DFT results

According to rev-vdW-DF2, beryllium sulfide [P-3m1] has a lowest optical phonon frequency at Γ (imaginary shown as negative) of 161.6 cm⁻¹, a direction-averaged lattice contribution to the thermal conductivity at 300 K of 60.60 W/mK, a lattice thermal conductivity κ_⊥ (normal to c) at 300 K of 89.20 W/mK and a mean κ_lat of the monoisotopic crystal at T = 300 K of 61.97 W/mK.

According to HSE06 hybrid DFT, Hf2ZrGa3 [Cmmm] ((001) plane strained biaxially by +1.5%) (remark: without LO-TO splitting) has a highest optical phonon frequency at Γ of 216 cm⁻¹.

At the Stillinger-Weber (force field) level, ordered HgSe0.75S0.25 [Amm2] (-3% [010] uniaxial strain) shows a volume per atom of 29.1 Å³/atom.

At the HSE06 hybrid DFT level, MgCdHg3S5 [R3m] shows a calculated smallest valence-to-conduction band gap at the same k-point of 1.109 eV.

According to rMS-RPBEl, AsSBr [P6_3mc] has a directionally averaged hole effective mass (harmonic mean) of 1.052 m_e.

According to HSE06 hybrid DFT, TaGe2 [P6222] (at 20 GPa) has a calculated E_gap of 0.00 eV. In the lab, TaGe2 (C40, P6222) at ambient pressure shows a band gap of 0 eV (a metal, no gap).

According to PET-OMAD-S (machine-learned potential), hexagonal Al4SiC4 ((0001) plane strained biaxially by +1.5%) has a lowest optical phonon frequency at Γ (imaginary shown as negative) of 79.61 cm⁻¹.

According to DFT (PBEsol), Cu4ZrS4 [I-42m] ((110) plane strained biaxially by +1.6%) has a volume per atom of 18.1 Å³/atom.